L21 MnFe2Si by HSE06 (remark: doubtful: the run may have ended in a false, metastable or unconverged electronic or spin state) -> average DOS within approximately ±0.2 eV of the Fermi level 0.675 states/eV per atom, spin polarisation of the electronic states near the Fermi level -54.93 %, largest single-site spin moment (m_max) 2.938 μB
Zr5Si4 in R-3m, biaxial ε_∥ = +1.5%, (0001) plane by WC -> average DOS within approximately ±0.2 eV of the Fermi level 0.372 states/eV per atom
Ni2CuIn5 in Imm2 by N12 -> average DOS within approximately ±0.2 eV of the Fermi level 0.456 states/eV per atom
BaCu2Bi4 in Cmmm, -1.6% biaxial strain in the (010) plane by r2SCAN+D3(BJ) -> average DOS within approximately ±0.2 eV of the Fermi level 0.429 states/eV per atom, ΔE vs. the undeformed cell 4.723 meV/atom, mean in-plane normal stress in the tension-positive convention -1.586 GPa
CoPt3Ni3 in Imm2 by r²SCAN -> average DOS within approximately ±0.2 eV of the Fermi level 0.920 states/eV per atom, spin polarisation of the electronic states near the Fermi level -64.61 %, largest single-site spin moment (m_max) 2.100 μB
TaCr2Co5 in Cmmm by PBEsol -> average DOS within approximately ±0.2 eV of the Fermi level 1.144 states/eV per atom, G_Hill 126.9 GPa, VRH-averaged elastic modulus E 329.1 GPa, isotropic Poisson ratio (VRH) 0.296, longitudinal sound speed in the polycrystalline material 6.379 km s⁻¹, polycrystalline transverse sound velocity 3.433 km s⁻¹
TaTi2S2Se4 in Cm by r²SCAN -> average DOS within approximately ±0.2 eV of the Fermi level 0.424 states/eV per atom
Ti3Co2NiSi3 in P3m1 by r2SCAN+rVV10 -> average DOS within approximately ±0.2 eV of the Fermi level 0.605 states/eV per atom
BaSrZn2Sn2 in P-3m1 by LAK -> average DOS within approximately ±0.2 eV of the Fermi level 0.195 states/eV per atom
selenium in Pm-3m, external pressure of 1.5 GPa by r2SCAN-L -> average DOS within approximately ±0.2 eV of the Fermi level 0.509 states/eV per atom, avg. Fermi velocity v_F 15.55 10⁵ m/s
Fe3Co4Ge in P4/mmm by AM05 -> average DOS within approximately ±0.2 eV of the Fermi level 0.903 states/eV per atom, spin polarisation of the electronic states near the Fermi level -57.61 %, largest single-site spin moment (m_max) 2.736 μB
W2AlC in P6_3/mmc by WC -> average DOS within approximately ±0.2 eV of the Fermi level 0.623 states/eV per atom
GdCo2Ge2 in I4/mmm by HSE06 (remark: not the ground state; doubtful: the cells may be in different spin or electronic states, so their differences needn't come from the stated change) -> average DOS within approximately ±0.2 eV of the Fermi level 0.208 states/eV per atom
La4TiPS2 in P2/m by r²SCAN -> average DOS within approximately ±0.2 eV of the Fermi level 0.644 states/eV per atom, spin polarisation of the electronic states near the Fermi level 7.64 %
LaPd6As in P4/mmm by SCAN -> average DOS within approximately ±0.2 eV of the Fermi level 0.425 states/eV per atom
Ce3Ni2B2N3 in I4/mmm by SOGGA11 -> average DOS within approximately ±0.2 eV of the Fermi level 1.076 states/eV per atom
MgPt4PdSb in P4/mmm, biaxial ε_∥ = +0.75%, (001) plane by HSEsol -> average DOS within approximately ±0.2 eV of the Fermi level 0.262 states/eV per atom
Re4Fe2CoNi3 in P4mm by HISS -> average DOS within approximately ±0.2 eV of the Fermi level 0.325 states/eV per atom, spin polarisation of the electronic states near the Fermi level 4.98 %, largest single-site spin moment (m_max) 3.064 μB
Sc3Pt2Ga in Immm, -0.5% biaxial strain in the (010) plane by r²SCAN -> average DOS within approximately ±0.2 eV of the Fermi level 0.496 states/eV per atom, ΔE vs. the undeformed cell 0.597 meV/atom, mean in-plane normal stress in the tension-positive convention -0.798 GPa
Cr3Co in Pm-3n, -1.6% uniaxial strain along [001] by HSE06 -> average DOS within approximately ±0.2 eV of the Fermi level 0.406 states/eV per atom, spin polarisation of the electronic states near the Fermi level 43.10 %, largest single-site spin moment (m_max) 1.905 μB
Ga3AlNAs3 in R3m by LDA -> average DOS within approximately ±0.2 eV of the Fermi level 0.078 states/eV per atom
ordered Mg1.5Zn0.5Au in Cmmm by PBEsol (remark: doubtful: the k-mesh, or the interpolation on it, may be too coarse) -> average DOS within approximately ±0.2 eV of the Fermi level 0.267 states/eV per atom
Ti8Ir in I4/mmm, external pressure of 12 GPa by LDA -> average DOS within approximately ±0.2 eV of the Fermi level 1.639 states/eV per atom
Zr6Ge2N in P-31m, biaxial ε_∥ = -1%, (11-20) plane by PBEsol -> average DOS within approximately ±0.2 eV of the Fermi level 0.761 states/eV per atom, ΔE vs. the undeformed cell 1.375 meV/atom, mean in-plane normal stress in the tension-positive convention -1.221 GPa
TiNb2Ru4Al in R-3m, -2% biaxial strain in the (0001) plane by r²SCAN -> average DOS within approximately ±0.2 eV of the Fermi level 0.309 states/eV per atom, ΔE vs. the undeformed cell 15.76 meV/atom, mean in-plane normal stress in the tension-positive convention -8.838 GPa
Cu2AuAl in P4/mmm by SCAN -> average DOS within approximately ±0.2 eV of the Fermi level 0.308 states/eV per atom, avg. Fermi velocity v_F 9.580 10⁵ m/s
ordered PbHgSe0.5Te1.5 in R-3m by optB88-vdW -> average DOS within approximately ±0.2 eV of the Fermi level 0.210 states/eV per atom
ZrCoAs in P4/nmm, lattice fixed to that of ZrIrAs by LDA -> average DOS within approximately ±0.2 eV of the Fermi level 1.033 states/eV per atom
IrAu7 in Fm-3m by LDA -> average DOS within approximately ±0.2 eV of the Fermi level 0.555 states/eV per atom
MnPt6Zn in P4/mmm by SCAN -> average DOS within approximately ±0.2 eV of the Fermi level 0.649 states/eV per atom, spin polarisation of the electronic states near the Fermi level 16.97 %, largest single-site spin moment (m_max) 4.026 μB
HfZrCN in P4mm by optB86b-vdW -> average DOS within approximately ±0.2 eV of the Fermi level 0.209 states/eV per atom
Nb3WMo3 in Fmm2 by PBEsol -> average DOS within approximately ±0.2 eV of the Fermi level 0.603 states/eV per atom